First-principles data

The band of the O-H stretch of weakly hydrogen-bonded OH bonded to Si (the lower in wavenumber of 2 such; one mode per cell) at the reacting site after the step O-MoOCl3* + H2O → O-MoOCl2(OH)* + HCl (earlier: MoOCl4 binds at O-H and loses Cl as HCl) on α-cristobalite SiO2(101) with 4.9 single silanols per nm² (1.6 nm² cell) was studied in DFT-PBEsol (remark: the product may have lower forms), where its d$_{avg}$ of the bonds involved in the stretching mode equals 0.985 Å.